crystal	case	method	average Fe–I bond length [Å]	mean bond length ⟨Fe–O_w⟩ [Å]	number of solute–outer water hydrogen bonds with the solute as donor	number of solute–outer water hydrogen bonds with the solute as acceptor
aqueous species FeI(H₂O)₅⁺	octahedrally coordinated, four unpaired electrons, S = 2	B3LYP-D4/C-PCM with 12 explicit outer waters	2.975	2.162	9	6